DFT results

Sr-doped monoclinic HfO2 (P21/c) with Sr on 6.25% of cation sites and charge-compensating vacancies on 3.12% of O sites, clamped to the polar phase's (111) plane at +2% biaxial strain, in its own lowest orientation, one quasi-random Hf30Sr2O62 cell | r2SCAN meta-GGA (remark: not checked against measurements) | smallest pseudocubic lattice constant: 5.005 Å | intermediate pseudo-cubic cell parameter: 5.178 Å | max(apc, bpc, cpc): 5.305 Å
monoclinic (P21/c) HfO2 with B on 12.5% of the cation sites and compensating vacancies on 3.12% of the O sites, stress-free, one quasi-random Hf28B4O62 cell | r2SCAN meta-GGA (remark: not checked against measurements) | smallest pseudocubic lattice constant: 5.125 Å | intermediate pseudo-cubic cell parameter: 5.139 Å | max(apc, bpc, cpc): 5.280 Å
monoclinic (P21/c) Hf0.5Zr0.5O2 with Ga on 12.5% of the cation sites and compensating vacancies on 3.12% of the O sites, clamped to the polar phase's (111) plane at -2% biaxial strain, in its own lowest orientation, one quasi-random Hf14Zr14Ga4O62 cell | r2SCAN meta-GGA (remark: not checked against measurements) | smallest pseudocubic lattice constant: 5.055 Å | intermediate pseudo-cubic cell parameter: 5.134 Å | max(apc, bpc, cpc): 5.343 Å
antipolar ZrO2 (orthorhombic, Pbca, No. 61) with cation-site occupancies of 12.5% Y and 6.25% Ti and a compensating O-site vacancy fraction of 3.12%, stress-free, one quasi-random Zr26Y4Ti2O62 cell | DFT-LDA (remark: not checked against measurements) | smallest pseudocubic lattice constant: 5.019 Å | intermediate pseudo-cubic cell parameter: 5.072 Å | max(apc, bpc, cpc): 5.206 Å
tetragonal (P42/nmc) ZrO2 co-doped with 3.12 at.% Ba and 6.25 at.% Ta (cation basis), stress-free, one quasi-random Zr29Ta2BaO64 cell | DFT-LDA (remark: not checked against measurements) | smallest pseudocubic lattice constant: 5.060 Å | intermediate pseudo-cubic cell parameter: 5.060 Å | max(apc, bpc, cpc): 5.132 Å
Hf0.5Zr0.5O2 in the tetragonal P42/nmc phase with 3.12% cerium substitution on the cation sublattice, stress-free, one quasi-random Zr16Hf15CeO64 cell | r2SCAN meta-GGA (remark: not checked against measurements) | smallest pseudocubic lattice constant: 5.087 Å | intermediate pseudo-cubic cell parameter: 5.088 Å | max(apc, bpc, cpc): 5.224 Å
silicon-doped HfO2, monoclinic P21/c polymorph, 6.25% cation-site doping, clamped to the polar phase's (111) plane at 0% biaxial strain, in its own lowest orientation, one quasi-random Hf30Si2O64 cell | r2SCAN meta-GGA (remark: not checked against measurements; the monoclinic phase is strongly distorted) | smallest pseudocubic lattice constant: 5.028 Å | intermediate pseudo-cubic cell parameter: 5.166 Å | max(apc, bpc, cpc): 5.409 Å
monoclinic (P21/c) ZrO2 with In on 12.5% of the cation sites and Ta on 12.5% of the cation sites, stress-free, one quasi-random Zr24In4Ta4O64 cell | HSE06 hybrid DFT (remark: not checked against measurements) | smallest pseudocubic lattice constant: 5.137 Å | intermediate pseudo-cubic cell parameter: 5.175 Å | max(apc, bpc, cpc): 5.327 Å
Sr:HfO2 in the antipolar Pbca phase, 3.12 cation% Sr, with compensating V_O on 1.56% of O sites, clamped to the polar phase's (001) plane at 0% biaxial strain, in its own lowest orientation, one quasi-random Hf31SrO63 cell | DFT-LDA (remark: not checked against measurements) | smallest pseudocubic lattice constant: 4.982 Å | intermediate pseudo-cubic cell parameter: 5.016 Å | max(apc, bpc, cpc): 5.193 Å
antipolar orthorhombic (Pbca) Hf0.5Zr0.5O2 with Si on 6.25% of the cation sites, clamped to the polar phase's (001) plane at 0% biaxial strain, in its own lowest orientation, one quasi-random Hf15Zr15Si2O64 cell | r2SCAN meta-GGA (remark: not checked against measurements) | smallest pseudocubic lattice constant: 5.034 Å | intermediate pseudo-cubic cell parameter: 5.058 Å | max(apc, bpc, cpc): 5.320 Å
Al-doped monoclinic Hf0.5Zr0.5O2 (P21/c) with Al on 12.5% of cation sites and charge-compensating vacancies on 3.12% of O sites, clamped to the polar phase's (001) plane at 0% biaxial strain, in its own lowest orientation, one quasi-random Hf14Zr14Al4O62 cell | r²SCAN+rVV10 (remark: not checked against measurements) | smallest pseudocubic lattice constant: 4.997 Å | intermediate pseudo-cubic cell parameter: 5.223 Å | max(apc, bpc, cpc): 5.228 Å
ZrO2 in the tetragonal P42/nmc structure with Zn replacing 3.12% of the cations, charge-balanced by vacancies on 1.56% of the O sites, stress-free, one quasi-random Zr31ZnO63 cell | r²SCAN+rVV10 (remark: not checked against measurements) | smallest pseudocubic lattice constant: 5.083 Å | intermediate pseudo-cubic cell parameter: 5.083 Å | max(apc, bpc, cpc): 5.192 Å
tetragonal (P42/nmc) ZrO2 with Gd on 6.25% of the cation sites and compensating vacancies on 1.56% of the O sites, clamped to the polar phase's (001) plane at +2% biaxial strain, in its own lowest orientation, one quasi-random Zr30Gd2O63 cell | DFT-LDA (remark: not checked against measurements; the tetragonal cell is distorted, and is tetragonal only on average) | smallest pseudocubic lattice constant: 5.046 Å | intermediate pseudo-cubic cell parameter: 5.143 Å | max(apc, bpc, cpc): 5.320 Å
Mg-doped monoclinic HfO2 (P21/c) with Mg on 3.12% of cation sites and charge-compensating vacancies on 1.56% of O sites, clamped to the polar phase's (001) plane at +1% biaxial strain, in its own lowest orientation, one quasi-random Hf31MgO63 cell | DFT (PBEsol) (remark: not checked against measurements) | smallest pseudocubic lattice constant: 5.066 Å | intermediate pseudo-cubic cell parameter: 5.225 Å | max(apc, bpc, cpc): 5.273 Å
Ba-doped monoclinic Hf0.5Zr0.5O2 (P21/c) with Ba on 3.12% of cation sites and charge-compensating vacancies on 1.56% of O sites, clamped to the polar phase's (001) plane at +3% biaxial strain, in its own lowest orientation, one quasi-random Zr16Hf15BaO63 cell | DFT-LDA (remark: not checked against measurements) | smallest pseudocubic lattice constant: 5.062 Å | intermediate pseudo-cubic cell parameter: 5.149 Å | max(apc, bpc, cpc): 5.374 Å
Sc-doped monoclinic Hf0.5Zr0.5O2 (P21/c) with Sc on 6.25% of cation sites and charge-compensating vacancies on 1.56% of O sites, clamped to the polar phase's (001) plane at +1% biaxial strain, in its own lowest orientation, one quasi-random Hf15Zr15Sc2O63 cell | r²SCAN+rVV10 (remark: not checked against measurements) | smallest pseudocubic lattice constant: 5.090 Å | intermediate pseudo-cubic cell parameter: 5.231 Å | max(apc, bpc, cpc): 5.293 Å
Al-Ta co-doped m-ZrO2 (P21/c), 3.12 cat% Al and 3.12 cat% Ta, stress-free, one quasi-random Zr30AlTaO64 cell | DFT (PBEsol) (remark: not checked against measurements) | smallest pseudocubic lattice constant: 5.112 Å | intermediate pseudo-cubic cell parameter: 5.182 Å | max(apc, bpc, cpc): 5.295 Å
tetragonal HfO2 in P42/nmc with Al at 3.12% and Gd at 3.12% of the cation sites and O vacancies at 1.56% of the O sites for charge neutrality, stress-free, one quasi-random Hf30AlGdO63 cell | r2SCAN meta-GGA (remark: not checked against measurements; the tetragonal cell is distorted, and is tetragonal only on average) | smallest pseudocubic lattice constant: 5.078 Å | intermediate pseudo-cubic cell parameter: 5.092 Å | max(apc, bpc, cpc): 5.220 Å
tetragonal (P42/nmc) ZrO2 with In on 6.25% of the cation sites and compensating vacancies on 1.56% of the O sites, clamped to the polar phase's (111) plane at 0% biaxial strain, in its own lowest orientation, one quasi-random Zr30In2O63 cell | r²SCAN+rVV10 (remark: not checked against measurements) | smallest pseudocubic lattice constant: 5.087 Å | intermediate pseudo-cubic cell parameter: 5.093 Å | max(apc, bpc, cpc): 5.206 Å
tetragonal (P42/nmc) Hf0.5Zr0.5O2 with Mg on 3.12% of the cation sites and compensating vacancies on 1.56% of the O sites, clamped to the polar phase's (111) plane at -3% biaxial strain, in its own lowest orientation, one quasi-random Zr16Hf15MgO63 cell | DFT (PBEsol) (remark: not checked against measurements; the tetragonal cell is distorted, and is tetragonal only on average) | smallest pseudocubic lattice constant: 5.112 Å | intermediate pseudo-cubic cell parameter: 5.116 Å | max(apc, bpc, cpc): 5.246 Å
tetragonal (P42/nmc) Hf0.5Zr0.5O2 co-doped with 3.12 at.% Lu and 3.12 at.% Ta (cation basis), stress-free, one quasi-random Hf15Zr15LuTaO64 cell | HSE06 hybrid DFT (remark: not checked against measurements) | smallest pseudocubic lattice constant: 5.069 Å | intermediate pseudo-cubic cell parameter: 5.071 Å | max(apc, bpc, cpc): 5.202 Å
antipolar orthorhombic (Pbca) ZrO2 with Y on 12.5% of the cation sites and compensating vacancies on 3.12% of the O sites, stress-free, one quasi-random Zr28Y4O62 cell | DFT (PBEsol) | smallest pseudocubic lattice constant: 5.072 Å | intermediate pseudo-cubic cell parameter: 5.131 Å | max(apc, bpc, cpc): 5.258 Å
P42/nmc ZrO2 containing 3.12 cation% Si and non-compensating O vacancies on 3.12% of the O sublattice, stress-free, one quasi-random Zr31SiO62 cell | DFT (PBEsol) (remark: not checked against measurements) | smallest pseudocubic lattice constant: 5.059 Å | intermediate pseudo-cubic cell parameter: 5.060 Å | max(apc, bpc, cpc): 5.142 Å
ZrO2 (Pca2₁) doped with Si at 6.25% of the cation sublattice, clamped to the polar phase's (001) plane at -2% biaxial strain, in its own lowest orientation, one quasi-random Zr30Si2O64 cell | DFT-LDA (remark: not checked against measurements) | smallest pseudocubic lattice constant: 4.904 Å | intermediate pseudo-cubic cell parameter: 5.071 Å | max(apc, bpc, cpc): 5.132 Å